## Cu3Mn2O8 [P-1]
r²SCAN+U results
formation energy: -1.03 eV/atom

## PdAuF5 [C2/c]
DFT-r2SCAN results
formation energy: -1.20 eV/atom

## monoclinic Sc₂Cr₂Si₂C [C2/m, monoclinic]
DFT-r2SCAN results
formation energy: -0.55 eV/atom

## monoclinic NiPtCu₂ [C2/m, monoclinic]
DFT-r2SCAN results
formation energy: -0.09 eV/atom

## monoclinic C₈H₁₈N₂NiP₂S₂ [P2₁/c, monoclinic]
r²SCAN+rVV10 results
formation energy: -0.16 eV/atom

## YCo3Si7 [R-3c]
DFT-r2SCAN results
formation energy: -0.45 eV/atom

## SrBiSb2 [P4/mmm]
r²SCAN+rVV10 results
formation energy: -0.48 eV/atom

## tetragonal WRu₂Zn [P4/mmm, tetragonal]
DFT-r2SCAN results
formation energy: -0.12 eV/atom

## Cu3O2(BO3) [P21/c]
DFT-r2SCAN results
formation energy: -1.22 eV/atom

## tetragonal ScAu₂Sb [P4/mmm, tetragonal]
DFT-r2SCAN results
formation energy: -0.53 eV/atom

## monoclinic CaCuMgF₆ [C2/c, monoclinic]
r²SCAN+U results
formation energy: -3.30 eV/atom

## monoclinic C₄H₂₁NO₆ [P2₁/m, monoclinic]
r²SCAN+rVV10 results
formation energy: -0.67 eV/atom

## monoclinic Ca₂GaGe [P2₁/m, monoclinic]
DFT-r2SCAN results
formation energy: -0.69 eV/atom

## triclinic C₁₄H₂₂Cl₄N₂NiO₁₀ [P-1, triclinic]
r²SCAN+rVV10 results
formation energy: -0.55 eV/atom

## rhombohedral Mg₄PdPt₂Ag [R-3m, rhombohedral]
DFT-r2SCAN results
formation energy: -0.70 eV/atom

## tetragonal GdZn₁₂ [I4/mmm, tetragonal]
DFT-r2SCAN results
formation energy: -0.21 eV/atom